Calculated properties

Q: What does r²SCAN+rVV10 give for PtHfTeSe6 (space group P3m1)?
A: The ΔE_f is -0.7 eV atom⁻¹.